Calculated properties

According to r²SCAN, Sr2TiPd3Sb4 (space group P-4m2) has a plasma frequency of 3.08 eV, a rms Fermi velocity of 5.18 ×10⁵ m/s, a resistivity times mean free path of 31.4 ×10⁻¹⁶ Ω m², a lowest plasma frequency of 0.26 eV, a highest plasma frequency of 3.76 eV and a resistivity times mean free path along best axis of 21.0 ×10⁻¹⁶ Ω m².
According to r²SCAN, Ba2Fe2As2N (space group C2/m, No. 12) has a hole mass (at 3° from the normal to the bc plane) of 2.4 m_e, a hole mass (along b) of 3.7 m_e and a hole mass (at 3° from c) of 4.9 m_e.
According to r²SCAN, the 99Ru Mössbauer spectrum of Ru2HfSi (space group Fm-3m) has an isomer shift against Ru metal (Ru) of -0.47 mm/s and a quadrupole coupling (Ru) of 0.00 mm/s.
At the r2SCAN+rVV10 level, KNaGa2I4 (space group P2/m, No. 10) shows a field gradient Vzz (K) of -0.23 ×10²¹ V/m², a field gradient's asymmetry (K) of 0.82, a quadrupole coupling size (K) of 0.334 MHz, a highest NQR line (K) of 0.185 MHz, a field gradient Vzz (Na) of 0.076 ×10²¹ V/m² and a field gradient's asymmetry (Na) of 0.98.
According to r²SCAN, Cs2WO4 (space group Pnma) has a r2SCAN gap without the coupling of 5.53 eV.
According to r²SCAN, Fe4Ni7Pt (space group P-1, No. 2) has a formation energy of -0.09 eV/atom.
At the r2SCAN+U level, Bi25FeO40 (space group P23, No. 195) shows an electrons per atom (filled shells, O 2p) of 5.0 and a band centre from the valence band top (filled shells, O 2p) of -2.50 eV.
According to HSE06, BaSiH6 (space group R-3m, No. 166) has a calculated band gap of 3.02 eV.
According to r²SCAN, Cu2Cr3AsS8 (space group R-3m, No. 166) has a resistivity times mean free path along worst axis of 47.9 ×10⁻¹⁶ Ω m² and a spin polarisation of current of -16 %.
At the r2SCAN+rVV10 level, LaGaSe3 (space group C2/m, No. 12) shows a bulk over shear modulus of 2.11, a longitudinal sound speed of 3.98 km/s, a transverse sound speed of 2.15 km/s, a mean sound speed of 2.40 km/s, a Debye temperature of 240 K and a minimum lattice thermal conductivity of 0.52 W/(m K).
At the r2SCAN+rVV10 level, TaSb3S8 (space group R-3m, No. 166) shows an electrons per atom (filled shells, Ta 5d) of 3.6, an electrons per atom (filled shells, Sb 5s) of 1.7, a band centre from the Fermi level (filled shells, Sb 5s) of -9.15 eV, an electrons per atom (filled shells, Sb 5p) of 2.3, an electrons per atom (filled shells, S 3p) of 4.5 and a band centre from the Fermi level (filled shells, S 3p) of -3.25 eV.
At the r²SCAN level, PbCe2Si2S8 (space group Cc) shows a magnetic moment of 0.00 μB/atom.